Simulation summary

orthorhombic LiSi2N3(110) surface (Cmc21), 13.7 Å thin film by PET-OMat-S (machine-learned potential) => surface energy per unit area 1.6 J m⁻²